hexagonal ordered Ge0.75Si0.25 in P63mc, no. 186, Si-site Sb (Sb_Si), sublattice concentration 1/8; DFT-PBEsol; cell parameter a 4.000 angstrom; length of lattice vector c 13.06 angstrom; doped-site bond distance d_avg, averaged over the 4 nearest neighbours 2.632 angstrom; relative variation of the volume per atom 2.144 %
orthorhombic NiPtFe2(110) slab in Pmmm, no. 47, film thickness 4.2 Å; DFT (LDA); calculated energy band gap 0.0 eV
stannite Cu2CdSnSe4 in I-42m, neutral Cd-on-Sn antisite, 32-atom cell, from the pure elements; DFT-PBE (remark: doubtful: it includes the strain energy of another functional's geometry); E_form 0.0 eV
fluorite-type CuAl2; r²SCAN+D3(BJ); calculated energy band gap 0.0 eV [experiment: CuAl2 (CuAl2 type, I4/mcm): band gap 0 eV (a metal, no gap)]
trigonal HgCdBeSe3(11-20) slab in P3m1, no. 156, film thickness 8.1 Å; DFT (LDA); electron affinity 4.6 eV
rhombohedral ordered In0.2Ga0.4Al0.4Sb in R3m, no. 160; DFT-r2SCAN; calculated energy gap between occupied and unoccupied states 0.191 eV
rhombohedral ordered Ge1.5Si1.5N4 in R3, no. 146, neutral N-site vacancy (V_N) (next to 2 Ge and 1 Si), pure-element reservoirs, 28-atom supercell; DFT-PBE; E_form 2.9 eV
hexagonal Ga4YLi in P-6m2, no. 187, neutral Li-site vacancy (V_Li), pure-element reservoirs, 36-atom supercell; DFT-PBE; E_form 0.9 eV
orthorhombic ordered Sn0.5Ge0.5S0.5Se0.5 in Pmc21, no. 26; DFT-PBEsol; transverse elastic wave velocity in the polycrystal 2.122 km s⁻¹; Debye temperature ΘD from the average sound velocity 247.5 K
cubic nickel(001) slab in Fm-3m, no. 225, film thickness 8.8 Å; vdW-DF-cx; work function Φ 5.1 eV [experiment: work function 5.22 eV ((001) face)]
monoclinic CaBa2B2O6 in C2/m, no. 12; HSE06@PBE; calculated energy band gap 6.0 eV
tetragonal ordered Hf0.5Zr0.5O2(100) slab in I-4m2, no. 119, film thickness 4.0 Å; DFT-PBE; mean NN distance 1.985 angstrom; distance between the top and bottom atomic planes of the slab 2.458 angstrom; smallest interatomic separation 1.930 angstrom
tetragonal InCuNa2P2(001) slab in P-4m2, no. 115, film thickness 14.2 Å; DFT (LDA); work function Φ 2.5 eV
monoclinic W6C5 in C2/m, no. 12; DFT-PBEsol (remark: without LO-TO splitting); top zone-centre optical mode 732 cm⁻¹
cubic tin telluride, neutral Li in an interstitial position (Li_i), 32-atom cell, Te-rich growth conditions; DFT-PBE (remark: doubtful: it includes the strain energy of another functional's geometry); E_form 0.1 eV
orthorhombic ordered W0.75Mo0.25S2 in Imm2, no. 44, Mo-site Fe (Fe_Mo), sublattice concentration 1/4; r²SCAN+rVV10 (remark: doubtful: it includes the strain energy of another functional's geometry); energy of substitution 3.5 eV